Simulation summary

According to PET-OMat-S (machine-learned potential), Pd₂YBaP₂ (P3̄m1) has a volume of 22 Å³ per atom.